First-principles data

low-density a-InGaZnO4 model with ρ = 5.53 g·cm⁻³, O atom (neighbours Zn at 1.95 Å (which has 5 O), Zn at 1.99 Å (4 O), Zn at 2.15 Å (4 O), In at 2.15 Å (6 O); 3.72 Å from the defect) at an O vacancy holding one H (charge -1; as H on metal; the missing O was bonded to 1 In, 1 Ga and 2 Zn; nearest metals Ga at 1.9 Å, Zn at 2.0 Å, In at 2.2 Å, Zn at 2.7 Å and Ga at 3.5 Å)
functional: r²SCAN ΔSCF
remark: not checked against measurements; a learned potential made the glass; it may ionize in a larger cell; metals trap two of the electrons, and in HSE06 such forms are almost never as stable as charge +1; without the cell's charged background, about 0.2 eV higher per unit of positive charge
core-level O 1s binding-energy shift (relative to its element's mean in the defect-free film): -0.61 eV